Simulation summary

HSE06+D3(BJ) run on SnSSe (Pbcm) (remark: doubtful: it includes the strain energy of another functional's geometry) finished: total energy with respect to the Ima2 configuration with 71% unlike-atom pairs = -5.388 meV/atom